Computed values

wurtzite AlN (P63mc), K on Al's site, charge +1, spin 3/2, about C3v symmetry, nucleus: K with 5 N at 2.33 to 2.92 Å, part of the defect, 2.33 Å from the atom with the most spin by r2SCAN on HSE06 geometries (remark: a state with opposed spins is lower; the ground state is unsure; the isotropic part lacks core polarization) => isotropic hyperfine constant a_iso of potassium-39 16.7 MHz, anisotropic ³⁹K hyperfine constant b (A∥ = a + 2b) -1.42 MHz